First-principles data

| Crystal | Space group | Case | Theory | Remark | γ_surf [J m⁻²] |
|---|---|---|---|---|---|
| CaV4O9 | P4/n, No. 85 | (001) surface plane | DFT (r2SCAN) | - | 0.5 |
| Ba2NiGe2 | Pbcm | (010) surface | DFT (r2SCAN) | - | 0.3 |
| Ag13Cu4Te3I15 | Pmm2 | (210) surface | r²SCAN+rVV10 | - | 0.2 |
| Hf7N | P6_3/mmc, No. 194 | (0001) surface plane | DFT (r2SCAN) | - | 1.9 |
| Li4Zn3S5 | I-4m2, No. 119 | (101) surface plane, different surface termination | DFT (r2SCAN) | - | 0.6 |
| Sc5ZrN4 | P6_3/mmc, No. 194 | (21-30) surface plane | r²SCAN+rVV10 | - | 2.2 |
| ordered Ga0.875Al0.125Sb | F-43m, No. 216 | (111) surface plane | r²SCAN+rVV10 | may be polar | 0.9 |
| FeCoB | Ima2, No. 46 | (112) surface plane | DFT (r2SCAN) | - | 2.6 |